Formula & Space group & Case & Theory & Remark & Defect formation energy [eV] \\
\hline
triclinic Sn$_3$Ge$_2$Se$_{10}$ & No. 2 & neutral Se-site vacancy ($\mathrm{V_{Se}}$) (site 4 of 5), 30-atom cell, from the pure elements & HSE06+D3(BJ) & doubtful: it includes the strain energy of another functional's geometry & 1.79 \\
CaMg2Zn9 & C2/m & neutral Zn vacancy (site 2 of 3), 36-atom cell, from the pure elements & HSE06 hybrid DFT & doubtful: it includes the strain energy of another functional's geometry & 0.45 \\
rhombohedral Ti$_4$NbMo$_3$C$_4$ & No. 160 & neutral interstitial H atom ($\mathrm{H_{i}}$), 24-atom cell, from the pure elements & HSE06 hybrid DFT & doubtful: it includes the strain energy of another functional's geometry & -0.75 \\
trigonal Pd$_6$Sb$_2$P & No. 157 & neutral Pd-site vacancy ($\mathrm{V_{Pd}}$) (12-fold site), 27-atom cell, from the pure elements & r2SCAN meta-GGA & - & 0.74 \\
trigonal HfAuAl & No. 157 & neutral interstitial He atom ($\mathrm{He_{i}}$), 27-atom cell, from the pure elements & PET-MAD-S 1.6 (machine-learned potential) & - & 2.62 \\
monoclinic Mg$_2$Pb$_5$S$_5$Se$_2$ & No. 8 & neutral Se antisite on the S site ($\mathrm{Se_{S}}$) (site 4 of 5), 42-atom cell, from the pure elements & r²SCAN+rVV10 & - & 0.23 \\
trigonal SnGe$_5$Se$_5$Te & No. 156 & neutral Te-site vacancy ($\mathrm{V_{Te}}$), 48-atom cell, from the pure elements & PET-MAD-S 1.6 (machine-learned potential) & doubtful: it relaxed to a cell whose proportions differ from the given one's by over 8% & 1.87 \\
hexagonal Zr$_2$Fe$_3$Rh & No. 194 & neutral Fe-site vacancy ($\mathrm{V_{Fe}}$), 36-atom cell, from the pure elements & MACE-MPA-0 (machine-learned potential) & - & 2.15 \\
tetragonal Mg$_3$La$_4$Ag & No. 123 & neutral La-site vacancy ($\mathrm{V_{La}}$) (14-fold site), 32-atom cell, from the pure elements & DFT-LDA & doubtful: it includes the strain energy of another functional's geometry & 1.30 \\
Ba2ScTaO6 & P4/mmm & neutral Sc-on-Ta antisite, 40-atom cell, from the pure elements & HSE06 hybrid DFT & doubtful: it includes the strain energy of another functional's geometry & 4.89 \\
H-type La$_2$Si$_2$O$_7$ & No. 2 & neutral La-site vacancy ($\mathrm{V_{La}}$) (site 1 of 4), 44-atom cell, from the pure elements & r2SCAN meta-GGA & - & 15.89 \\
tetragonal Rb$_2$MgZnF$_6$ & No. 123 & neutral Rb-site vacancy ($\mathrm{V_{Rb}}$), 30-atom cell, from the pure elements & PET-OMat-S (machine-learned potential) & - & 5.71 \\
cubic MoFe$_4$Pt & No. 216 & neutral Mo-site vacancy ($\mathrm{V_{Mo}}$), 24-atom cell, from the pure elements & r²SCAN+rVV10 & doubtful & 2.59 \\
trigonal RuAl$_6$Si$_2$ & No. 157 & neutral Si-site vacancy ($\mathrm{V_{Si}}$), 27-atom cell, from the pure elements & r2SCAN meta-GGA & - & 1.41 \\
ZnAl2SnO6 & R3 & neutral Al vacancy (site 1 of 2), 40-atom cell, from the pure elements & r2SCAN meta-GGA & - & 12.22 \\
rhombohedral MgRh$_2$BiO$_6$ & No. 146 & neutral Rh antisite on the Bi site ($\mathrm{Rh_{Bi}}$), 40-atom cell, from the pure elements & HSE06 hybrid DFT & doubtful: it includes the strain energy of another functional's geometry & 0.50 \\
orthorhombic PtPd$_2$Al & No. 69 & neutral Pt antisite on the Al site ($\mathrm{Pt_{Al}}$), 32-atom cell, from the pure elements & PET-OMAD-S (machine-learned potential) & doubtful & 2.90 \\
K2TiS3 & C2/c & neutral S vacancy (3-fold site), 24-atom cell, from the pure elements & HSE06 hybrid DFT & doubtful: it includes the strain energy of another functional's geometry & 3.41 \\
Ba3Sn2BiO9 & P-3m1 & neutral Ba vacancy (site 2 of 2), 30-atom cell, from the pure elements & DFT (PBEsol) & - & 7.63 \\
hexagonal Sc$_3$GaO & No. 194 & neutral Ga-site vacancy ($\mathrm{V_{Ga}}$), 30-atom cell, from the pure elements & r2SCAN meta-GGA & - & 4.28 \\
orthorhombic CoAl$_2$TeO$_8$ & No. 65 & neutral O-site vacancy ($\mathrm{V_{O}}$) (next to 2 Al and 1 Te), 24-atom cell, from the pure elements & r2SCAN meta-GGA & - & 4.01 \\
tetragonal Mg$_4$PbP$_2$As$_2$ & No. 123 & neutral Pb-site vacancy ($\mathrm{V_{Pb}}$), 36-atom cell, from the pure elements & DFT (PBEsol) & - & 2.28 \\
tetragonal CaRhCoP$_2$ & No. 119 & neutral Co antisite on the Rh site ($\mathrm{Co_{Rh}}$), 25-atom cell, from the pure elements & DFT (PBEsol) & - & 0.06 \\
tetragonal ScCo$_4$Al$_8$ & No. 139 & neutral Al-site vacancy ($\mathrm{V_{Al}}$) (next to 5 Al, 4 Co and 1 Sc), 26-atom cell, from the pure elements & SevenNet-0 (machine-learned potential) & - & 1.52 \\